{"compound": "rhombohedral Pt3Bi2", "space_group": "R-3m", "method": "r2SCAN+rVV10", "ΔHf [eV atom⁻¹]": -0.18}
{"compound": "GeBrCl", "space_group": "Pm", "method": "optB86b-vdW", "ΔHf [eV atom⁻¹]": -0.74}